DFT results

- amorphous HfO2 with 6.7 OH per 100 Å² of surface, reaction HfCl4 → HfCl3* + Cl* at a full inhibitor layer of methanethiol (bound by MeSH + OH* → CH3S* + H2O; 3.3 per nm²), less one molecule per cell,, 1.19 nm² supercell: optB88-vdW//r²SCAN+rVV10 (remark: not checked against measurements; one patch of a glass that a learned potential made) apparent activation energy relative to the separated reactants -0.94 eV, increase in TS energy caused by the inhibitor, relative to the uninhibited surface, each at its best site 1.06 eV, ΔE, separated reactants → adsorbed products -1.37 eV
- distorted bare cubic TaN(100) surface, reaction C2H3O2* → CH3* + CO2 at a full inhibitor layer of acetic acid (bound by AcOH → C2H3O2* + ½ H2; 5.2 per nm²), 1.54 nm² supercell: transition-state theory on rev-vdW-DF2//r²SCAN+rVV10 (remark: r2SCAN+rVV10 missed its lab check on layers' densities and losses; a higher saddle may lie on the way; the ideal slab's distortion is peculiar to this cell; with estimated vibrations) Arrhenius activation energy of the forward reaction at 250 °C 2.64 eV, decadic logarithm of the rate constant for the forward step in s⁻¹ at 250 °C -11.9, common logarithm of the rate coefficient for the reverse process (per second) at 250 °C 7.1
- ruthenium (0001) with 100% of its fcc hollows filled by adsorbed H, reaction RuCp2 → Ru(C5H5)* + C5H5* (RuCp2 = bis(cyclopentadienyl)ruthenium), 1.01 nm² supercell, gas pressure 10 Pa: transition-state theory on optB88-vdW//r²SCAN+rVV10 (remark: r2SCAN+rVV10 missed its lab check on sticking probabilities; another reaction may be faster; the saddle covers only part of the step; the saddle may be that of another motion; with estimated vibrations) log10 of the first-order rate constant for reaction of the adsorbed species, in s⁻¹, at 250 °C -5.8
- bare tungsten(110), reaction [C6H5N]H* + Al(iBu)3 → [C6H5N]Al(iBu)2* + isobutane (Al(iBu)3 = triisobutylaluminium) at a full inhibitor layer of aniline (bound by aniline → C6H6N* + ½ H2; 2.7 per nm²), 1.48 nm² supercell: optB88-vdW//r²SCAN+rVV10 (remark: not checked against measurements) apparent activation energy relative to the separated reactants -0.38 eV, activation barrier from the adsorbed state 1.17 eV, ΔE, separated reactants → adsorbed products -2.11 eV, reaction energy including product desorption, relative to the separated reactants -1.45 eV
- Si0.5Ge0.5(100) with OH on each dimer's Si and H on its Ge, on alternate sides of the row, bis(ethylcyclopentadienyl)ruthenium adsorbed, 1.22 nm² supercell: transition-state theory on ωB97M-V//r²SCAN+rVV10 (remark: not checked against measurements; one random arrangement of the alloy) k_B T² d ln k_des/dT for molecular desorption at 250 °C 0.93 eV, log10(k_des/s⁻¹) for molecular desorption at 150 °C 6.3, log10(k_des/s⁻¹) for molecular desorption at 250 °C 8.5, log10(k_des/s⁻¹) for molecular desorption at 350 °C 9.9, log10(k_des/s⁻¹) for molecular desorption at 450 °C 10.9
- bare copper(111), bis(hexafluoroacetylacetonato)copper adsorbed on a full inhibitor layer of aniline (bound by aniline → C6H6N* + ½ H2; 5.4 per nm²), less one molecule per cell,, 1.48 nm² supercell, gas pressure 10 Pa: transition-state theory on r²SCAN+rVV10 (remark: not checked against measurements; crowded by its periodic images; with estimated vibrations) log10(θ) at adsorption-desorption equilibrium for the intact molecule, 250 °C, reactions ignored -6.6
- amorphous SiO2 with 4.1 OH per nm², reaction O-H* + Ru(tmm)(CO)3 → O-Ru(CO)3(tmm·H)* (Ru(tmm)(CO)3 = tricarbonyl(trimethylenemethane)ruthenium) at a full inhibitor layer of phenylphosphonic acid (bound by PhPO3H2 + OH* → PC6H6O3* + H2O; 3.4 per nm²), less one molecule per cell,, 1.45 nm² cell: r²SCAN+rVV10 (remark: one patch of a glass that a learned potential made; the slab has a lower form) net Bader charge of the reacting O atom at the TS -1.51 e, net Bader charge of the reacting H atom at the TS 0.37 e, net Bader charge of the reacting Ru atom at the TS 0.95 e, net Bader charge of the reacting C atom at the TS -0.29 e
- bare rhodium(111), reaction Hf(NMe2)4 → Hf(NMe2)3* + NMe2* (Hf(NMe2)4 = tetrakis(dimethylamido)hafnium) at a full inhibitor layer of aniline (bound by aniline → C6H6N* + ½ H2; 3.0 per nm²), 0.99 nm² supercell, gas pressure 10 Pa: transition-state theory on optB88-vdW//r²SCAN+rVV10 (remark: not checked against measurements; an unconfirmed saddle; its electronic state is in doubt; r2SCAN+rVV10's magnetism here may be an artefact; the inhibitors move aside, over an unknown barrier; the product can fall back, so it assumes a further step that takes 1 s; with estimated vibrations) log10 of the net rate per site in s⁻¹ at 150 °C, ignoring competing reactions -12.7, log10 of the net rate per site in s⁻¹ at 250 °C, ignoring competing reactions -14.1, log10 of the net rate per site in s⁻¹ at 350 °C, ignoring competing reactions -15.0
- Si(100)-(2×1) with one Si–NH2 and one Si–H per dimer and all Si–NH2 sites along the same edge of the row, tetrakis(dimethylamido)hafnium adsorbed on a full inhibitor layer of butanethiol (bound by BuSH + NH2* → C4H9S* + NH3; 3.4 per nm²), 1.18 nm² supercell, gas pressure 10 Pa: transition-state theory on optB88-vdW//r²SCAN+rVV10 (remark: not checked against measurements; with estimated vibrations) log10(θ) at adsorption-desorption equilibrium for the intact molecule, 250 °C, reactions ignored -7.2
- bare Pnma-NiSi(010) (b < a, c), reaction [C4H9S]* + Ru(tmm)(CO)3 → [C4H9S]Ru(tmm)(CO)2* + CO (Ru(tmm)(CO)3 = tricarbonyl(trimethylenemethane)ruthenium) at a full inhibitor layer of butanethiol (bound by BuSH → C4H9S* + H*; 4.4 per nm²), 1.13 nm² supercell, gas pressure 10 Pa: transition-state theory on optB88-vdW//r²SCAN+rVV10 (remark: not checked against measurements; the slab has a lower form; with estimated vibrations) k_B T² d ln k_des/dT for the gaseous product at 250 °C 0.70 eV, log10 of the desorption rate constant of the gaseous product in s⁻¹ at 250 °C 9.4
- bare cobalt(0001), bis(ethylcyclopentadienyl)ruthenium adsorbed on a full inhibitor layer of trimethoxy(propyl)silane (bound by Si(nPr)(OMe)3 → SiC6H15O3* + ½ H2; 1.4 per nm²), less one molecule per cell,, 1.47 nm² supercell: transition-state theory on optB88-vdW//r²SCAN+rVV10 (remark: not checked against measurements; with estimated vibrations) k_B T² d ln k_des/dT for molecular desorption at 250 °C 1.23 eV, log10(k_des/s⁻¹) for molecular desorption at 150 °C 3.6, log10(k_des/s⁻¹) for molecular desorption at 250 °C 6.4, log10(k_des/s⁻¹) for molecular desorption at 350 °C 8.3
- Ru(chd)(CO)2*-decorated amorphous Al2O3 (7.2 OH per nm²), made by Ru(chd)(CO)3 → Ru(chd)(CO)2* + CO, reaction Ru(chd)(CO)2* + H2 → Ru(chd)(CO)2(H2) (which leaves the surface), 1.11 nm² supercell: ωB97M-V//r²SCAN+rVV10 (remark: not checked against measurements; one patch of a glass that a learned potential made; the saddle may be that of another motion; the slab has a lower form) activation barrier from the adsorbed state 0.76 eV, apparent activation energy relative to the separated reactants 0.63 eV
- clean (100) surface of TiN, reaction [C2H3O2]* + RuCpEt(CO)2 → [C2H3O2]Ru(C5H5)Et(CO)* + CO (RuCpEt(CO)2 = dicarbonyl(cyclopentadienyl)(ethyl)ruthenium) at a full inhibitor layer of acetic acid (bound by AcOH → C2H3O2* + ½ H2; 5.6 per nm²), less one molecule per cell,, 1.78 nm² supercell: rev-vdW-DF2//r²SCAN+rVV10 (remark: not checked against measurements; from a constrained structure, not a true saddle) apparent activation energy relative to the separated reactants 2.65 eV, activation barrier from the adsorbed state 3.68 eV
- Mo native oxide, modeled as a-MoO3 with 4.1 OH/nm², reaction O-H* + Ru(cymene)(chd) → O-Ru(chd)(cymene·H)* (Ru(cymene)(chd) = (1,3-cyclohexadiene)(p-cymene)ruthenium), 1.46 nm² supercell: optB88-vdW//r²SCAN+rVV10 (remark: not checked against measurements; a structure isn't fully relaxed; one patch of a glass that a learned potential made) reaction energy from the separated reactants to the adsorbed products, with the surface annealed -1.19 eV
- hydroxylated monoclinic ZrO2(-111), with 4.5 bridging OH per nm², carrying the product of O-H* + Mo(NMe2)4 → O-Mo(NMe2)3* + HNMe2, reaction Mo(NMe2)3* + H2 → MoH(NMe2)2* + HNMe2 (with further changes of bonds), 1.33 nm² cell: ωB97M-V//r²SCAN+rVV10 (remark: not checked against measurements; a structure isn't fully relaxed; the precursor's own reaction is doubtful) ΔE, separated reactants → adsorbed products 0.00 eV
- Cu2O(100) with 5.6 bridging OH per nm² (a model of copper's native oxide), carrying the product of O-H* + CoCp2 → O-Co(C5H5)* + CpH, H2 adsorbed, 1.43 nm² supercell: transition-state theory on rev-vdW-DF2//r²SCAN+rVV10 (remark: not checked against measurements; a bond of the adsorbed molecule is much longer than in the gas; the precursor's own reaction is doubtful) log10(k_des/s⁻¹) for molecular desorption at 150 °C 12.9
- β-Si3N4(0001) surface with OH and NH densities of 6.0 and 6.0 nm⁻², respectively, reaction N-H* + Mo(PhEt)2 → N-Mo(PhEt)(PhEt·H)* (Mo(PhEt)2 = bis(ethylbenzene)molybdenum), 1.50 nm² supercell, gas pressure 10 Pa: transition-state theory on r²SCAN+rVV10 (remark: this method missed its lab check on sticking probabilities; a lower path may exist; a structure isn't fully relaxed; its electronic state is in doubt; the slab has a lower form; with estimated vibrations) lg(A/s⁻¹) for the forward reaction of the adsorbed reactant, T = 250 °C 12.8, log10 of the first-order rate constant for reaction of the adsorbed species, in s⁻¹, at 250 °C -34.0
- disordered RuO2 layer on Ru(0001), with 3.8 OH per nm² (a model of ruthenium's native oxide), reaction Ru(tmm)(CO)3 → Ru(tmm)(CO)2* + CO (Ru(tmm)(CO)3 = tricarbonyl(trimethylenemethane)ruthenium) at a full inhibitor layer of aniline (bound by aniline + OH* → C6H6N* + H2O; 3.8 per nm²), less one molecule per cell,, 1.57 nm² supercell, gas pressure 10 Pa: transition-state theory on r²SCAN+rVV10 (remark: not checked against measurements; from a constrained structure, not a true saddle; one patch of a glass that a learned potential made; the true top may be higher; with estimated vibrations) lg(A/s⁻¹) for the forward reaction of the adsorbed reactant, T = 250 °C 12.8, log10 of the first-order rate constant for reaction of the adsorbed species, in s⁻¹, at 250 °C -1.0